| Compound | Symmetry | System | Theory | Total energy with respect to the P-4m2 configuration with 100% unlike-atom pairs [meV/atom] |
|---|---|---|---|---|
| Hf2Ir2Co2InGa | P-4m2 | P-4m2 order with 33% unlike pairs | PET-OMat-S (machine-learned potential) | 46.52 |